Computed values

otherwise H-passivated Si(001) 2×1 strained +3.0% in plane, reaction Cl* + H* → HCl(g) (recombinative desorption) with one atom from each of two neighbouring top atoms that aren't dimerised (SiH-Cl and SiH-H), lateral cell area of 2.51 nm² by transition-state theory on HSE06-D3(BJ)//r2SCAN+rVV10 (remark: r2SCAN+rVV10 missed its lab check on barriers; a lower path may exist) → log10 of the rate constant in s⁻¹ at 400 °C -3.3, log10 of the rate constant in s⁻¹ at 600 °C 0.4, log10 of the rate constant in s⁻¹ at 800 °C 2.8, log10 of the rate constant in s⁻¹ at 1000 °C 4.4
the gas-phase dissociative ionization e⁻ + VO2Cl → VO2 + Cl⁺ + 2 e⁻ by B2GP-PLYP-D3(BJ)//ωB97X-D3(BJ) (remark: not checked against measurements) → 0 K thermochemical limit for the reaction 17.70 eV
wurtzite CoO(0001) with 5.7 bridging OH per nm² (a model of native cobalt oxide), MoO2Cl2 adsorbed on a full inhibitor layer of acetic acid (bound by AcOH + OH* → C2H3O2* + H2O; 5.7 per nm²), slab cell with a surface area of 1.40 nm² by optB88-vdW//r2SCAN+rVV10 (remark: not checked against measurements; its electronic state is in doubt; this method nearly closes the oxide's gap) → molecular adsorption energy, E(surface + molecule) − E(surface) − E(molecule) -0.48 eV
aqueous conversion of [Pb(C4H4O6)(H2O)] (distorted seesaw, singlet, ligand bound by 1 alcohol OH and 2 carboxyl O, protonated at alcohol O and coordinated alcohol O) to [Pb(C4H4O6)(H2O)2] (square pyramidal, singlet, ligand bound by 1 alcohol OH and 2 carboxyl O, protonated at alcohol O and coordinated alcohol O), balanced by liquid water; ligand, in any protonation state: L-tartrate by r2SCAN-D4/SMD//B3LYP-D4 with no outer waters (remark: not checked against measurements) → standard ΔG at 25 °C 10.1 kJ mol⁻¹
zinc-blende AlP in F-43m, Zr on Al's site, charge +1, no free-carrier scattering, 1e20 defects/cm³ by HSE06 (partly with r2SCAN force constants) + T-matrix and Boltzmann transport (remark: the same calculation in r2SCAN missed its lab check on dopants that give free carriers; from a small supercell, whose images affect the defect strongly) → mean rate of pure mass-difference scattering of phonons by defects at 1 THz 0.22 ns⁻¹, mean rate of pure mass-difference scattering of phonons by defects at 1.5 THz 1.6 ns⁻¹, mean rate of pure mass-difference scattering of phonons by defects at 2 THz 8.6 ns⁻¹, mean rate of pure mass-difference scattering of phonons by defects at 3 THz 170 ns⁻¹, mean rate of pure mass-difference scattering of phonons by defects at 4 THz 72 ns⁻¹, mean rate of pure mass-difference scattering of phonons by defects at 6 THz 47 ns⁻¹
anti-ThCr2Si2-type La2BiO2, DFT-r2SCAN optimised crystal structure by HSE06 + Boltzmann transport with a constant mean free path (remark: not checked against measurements) → transverse Lorentz-force magnetoresistance Δρ/ρ (mean over three axes, B × MFP = 100 T nm) 0.62 %, transverse Lorentz-force magnetoresistance Δρ/ρ (mean over three axes, B × MFP = 1000 T nm) 22 %, orbital Δρ_∥/ρ_0 averaged over three axes at Bℓ = 100 T·nm 0.24 %, orbital Δρ_∥/ρ_0 averaged over three axes at Bℓ = 1000 T·nm 5.3 %
Mn + Tl system (two neutral atoms in free space), lowest state identified, atoms colliding head-on, vs. initial relative kinetic energy by scalar-relativistic ωB97M-V (remark: not checked against measurements) → r_min at 300 eV 0.888 Å, r_min at 1000 eV 0.656 Å, r_min at 3000 eV 0.475 Å
clean W(100), one impact of a neutral 15 eV He atom, perpendicular impact on a slab at 0 K, lateral offsets of 1.87 Å from an uppermost W and 0.60 Å from W lying 1.5 Å below the top, depth positive below the highest host atom by r2SCAN molecular dynamics (remark: one trajectory, not a mean) → nearest-neighbor distance d_NN of the projectile at 0.5 fs 3.51 Å, nearest-neighbor distance d_NN of the projectile at 2.9 fs 2.98 Å, nearest-neighbor distance d_NN of the projectile at 5.4 fs 2.51 Å, nearest-neighbor distance d_NN of the projectile at 7.9 fs 2.13 Å, nearest-neighbor distance d_NN of the projectile at 10.5 fs 1.90 Å, nearest-neighbor distance d_NN of the projectile at 13.4 fs 1.41 Å
single Ni atom on freestanding pristine monolayer 1H-MoTe2, at the top of the penetration barrier by r2SCAN+rVV10 → distortion energy of the sheet 1.17 eV
Mo in Im-3m, fully relaxed (110)[1-10] shear deformation by GGA-PBEsol (remark: not checked against measurements) → γ_eng at τ_peak 16 %
amorphous mixed oxide of indium, gallium and zinc in the atomic proportions 1:4:1, O atom (of a hydroxyl; neighbours Ga at 1.94 Å (which has 5 O), In at 2.09 Å (5 O); H at 0.987 Å; 0.99 Å from the defect) at interstitial H (charge +1; as a hydroxyl; nearest metals Ga at 2.4 Å, Ga at 2.6 Å, In at 2.6 Å, Ga at 2.8 Å and Ga at 2.9 Å) by HSE06 on r2SCAN geometries (remark: such values missed their lab check; a learned potential made the glass; includes a lasting rearrangement of the glass) → electric quadrupole coupling constant C_Q of the O-17 nucleus 6.89 MHz, quadrupolar asymmetry parameter η_Q 0.26
freestanding (111)-oriented monoclinic Hf0.5Zr0.5O2 (P21/c) thin film with a thickness of 5 cation layers, 1 HF adsorbed on each side of the slab per 49 Å² cell, alternating Hf and Zr cation planes by r2SCAN+rVV10 (remark: the same calculation in HSE06 missed its lab check; sensitive to the arrangement of H; the k-mesh can miss a band edge) → ionisation energy from the bulk band edge (mean of both faces) 7.69 eV
reaction CH2CCH2(a) → CH2CCH(a) + H(a) on RhSi(011) in the MnP structure with Si termination (axes b < a < c) by optB88-vdW//rev-vdW-DF2 (remark: the same calculation in rev-vdW-DF2 missed its lab check) → E_a from the adsorbed reactant 1.18 eV, transition-state energy referenced to the vapor-phase reactant -0.62 eV
monoclinic ZrO2, complex formed by Hf on the Zr site and a H interstitial defect, charge -1, C1 symmetry, local vibrational mode: the highest of 3 by HSE06 at r2SCAN's lattice → ω_harm 1430 cm-1
Ta_3 cluster on the clean m-HfO2(-111) surface, prior to any reaction with the substrate by r2SCAN+rVV10 (remark: this method missed its lab check) → energy of the heaped or upright form less the flat-lying form 2.34 eV
sinoite (Si2N2O), complex formed by F on the O site and P on the Si site, in the q = 0 charge state by r²SCAN → Bader partial charge q on one silicon atom lying 5.3 Å from the defect center 3.13 e, Bader partial charge q on one nitrogen atom lying 6.6 Å from the defect center -2.31 e
gaseous Ta(SH)⁺, quartet, cation of: (sulfanyl)tantalum by ωB97M-V//ωB97X-D3(BJ) (remark: the doublet is spin-contaminated, so the true gap may differ much) → electronic energy difference E(doublet) − E(quartet) 0.19 eV
amorphous indium-gallium oxide (3:1 In:Ga), O atom (bonded to 2 In and 1 Ga at 1.88 to 2.28 Å), quenched sample no. 3, free of defects by LAK on r2SCAN geometries (remark: such values missed their lab check; a learned potential made the glass) → electric quadrupole coupling constant C_Q of the O-17 nucleus 3.69 MHz
gas-phase ion-pair formation e⁻ + YCl3(SMe2) → YCl2(SMe2)⁺ + Cl⁻ + e⁻ by B2GP-PLYP-D3(BJ)//ωB97X-D3(BJ) (remark: not checked against measurements) → 0 K thermochemical limit for the reaction 7.64 eV
amorphous InGaZnO4 generated with a cooling rate of 3 K/ps, Zn atom (neighbours O at 1.80, 1.85 and 1.99 Å; nearest metal Zn at 2.85 Å; 2.4 Å from the defect) at an O vacancy (charge +2; the missing O was bonded to 2 In, 1 Ga and 1 Zn; nearest metals In at 2.3 Å, Zn at 2.4 Å, In at 2.4 Å, Ga at 2.7 Å and Zn at 3.2 Å) by HSE06 on r2SCAN geometries (remark: such values missed their lab check; a learned potential made the glass; the sign means little, as η is near 1) → ⁶⁷Zn quadrupolar coupling constant C_Q 52.9 MHz, quadrupolar asymmetry parameter η_Q 0.94
bare Ru(0001) versus 4H-SiC(0001), with one OH on each top Si atom, initial uptake of tricarbonyl(trimethylenemethane)ruthenium after the inhibitor (dimethylamino)trimethylsilane (100 Pa; a full layer wherever it stays), precursor at 10 Pa by transition-state theory on optB88-vdW//r2SCAN+rVV10 (no better than guessing on published processes) (remark: r2SCAN+rVV10 missed its lab check on sticking probabilities; first steps on ideal surfaces, not a film's selectivity; this approach missed its lab check on selectivity; uptake on Ru(0001) is rough; uptake on hydroxylated SiC may be too high) → log10 of the uptake rate on Ru(0001) over that on hydroxylated SiC at 150 °C 4.4, log10 of the uptake rate on Ru(0001) over that on hydroxylated SiC at 250 °C 3.2, log10 of the uptake rate on Ru(0001) over that on hydroxylated SiC at 350 °C 2.4
an O vacancy with added F near the interface of amorphous Al2O3 on amorphous InGaZnO4, 0.6 Å into the amorphous Al2O3 from interface 1 by r²SCAN (remark: one site in one model; a lower structure may be missing; not checked against measurements) → defect passivation energy, F2 molecule reference, mid-gap Fermi level of amorphous InGaZnO4 (negative = energy released) -3.09 eV, reaction energy of passivation by HF with release of 1/2 H2, Fermi level at midgap of amorphous InGaZnO4 (negative = exothermic) -0.27 eV
amorphous SiO2 with 4.1 OH per nm², band of the bend of OH bonded to Si (the highest in wavenumber of 3 such; one mode per cell) at the reacting site after the step O-H* + SiMe3Cl → O-SiMe3* + HCl, 1.5 nm² cell by GGA-PBEsol (remark: not checked against measurements; one small patch, and a learned potential made the glass; the product may have lower forms) → out-of-plane IR intensity per cell 13 km/mol
gas-phase reaction [In(OEt)]2 → 2 In(OEt) by PBE0-D3(BJ) (remark: not checked against measurements) → 298 K dissociation enthalpy 149.1 kJ mol⁻¹, ΔS(298 K, 1 bar) for the reaction 182 J/(mol K)
the gas-phase ion-pair formation e⁻ + Ge2H6 → GeH3⁺ + GeH3⁻ + e⁻ by r2SCAN-D4//ωB97X-D3(BJ) (remark: not checked against measurements) → 0 K thermochemical limit for the reaction 9.41 eV
aqueous-phase complexation reaction Ti(OH)4(H2O)2 + C9H7NO ⇌ Ti(C9H6NO)(OH)3(H2O) + 2 H2O, ligand, in any protonation state: 8-hydroxyquinolinate by ωB97M-V/C-PCM//B3LYP-D4 with no outer waters (remark: not checked against measurements, and ωB97M-V/SMD's mean absolute error on binding constants is 8.1 log units) → log10(K_eq) at T = 25 °C 9.3
a-Al2O3 on SnO(001), Al atom (bonded to 4 O at 1.70 to 1.86 Å; 1.6 Å into the amorphous Al2O3 from the interface) in a stack by HSE06 ΔSCF on HSE06+D3(BJ) geometries (remark: atoms' shifts narrowly missed their lab check; one small model of the interface; the frozen core made Al's shifts 12% off in test molecules) → Al 2p binding energy shift relative to the average inside the amorphous Al2O3 -0.23 eV
gas-phase reaction MoF5(SH) → MoF5 + SH by ωB97M(2)//PBE0-D3(BJ) (remark: not checked against measurements) → BDE at 298 K 133.4 kJ mol⁻¹
molecular O2 interstitial defect in amorphous InGaO (In/Ga = 1/1), relative to O2 gas with E_F at the conduction band minimum, for a void-adjacent site whose q = 0 configuration is triplet O2 with neither O metal-bound by HSE (remark: a learned potential made the glass; not checked against measurements, and a related check on crystals missed; without dispersion; one site in one model) → formation energy in charge state 0 0.81 eV, formation energy in charge state -1 0.31 eV, formation energy in charge state -2 -0.05 eV
the gas-phase reaction As(nPr)Cl2 → AsCl2 + nPr by PBE0-D3(BJ) → As-C internuclear distance to the outgoing ligand in the undissociated reactant 1.960 Å, total bond order to the leaving ligand (Wiberg-Mayer analysis) 0.96, relaxed force constant of the bond that breaks 229 N/m, total Bader charge of the departing ligand in the reactant complex -0.19 e, non-ZPE-corrected dissociation energy to fragments in their unrelaxed geometries 292 kJ mol⁻¹
gas-phase reaction Al(acnac)3 → Al(acnac)2 + acnac, acnac: 4-methylamino-3-penten-2-onato by ωB97M(2)//PBE0-D3(BJ) (remark: not checked against measurements; the program warned about an electronic state) → BDE at 298 K 438.3 kJ mol⁻¹
gaseous Ru(MeCp)H, name: hydrido(methylcyclopentadienyl)ruthenium by PBE0-D3(BJ)//ωB97X-D3(BJ) (remark: not checked against measurements) → vertical IP 7.16 eV, adiabatic ionization energy (AIE) 6.87 eV, vertical electron affinity (VEA) 0.37 eV